DFT results

[HSE06] •Si≡Si3 defect near the HfSiO4/Si(001) interface, 0.6 Å into the Si from interface 1, the upper (001) face of Si against HfSiO4, total charge 0, reaction: Si-H → bare Si + H in a nearby bond (remark: one path at one site in one model; this method missed its lab check): forward barrier = 2.54 eV, reverse barrier = 0.99 eV, reaction energy (final less initial state) = 1.55 eV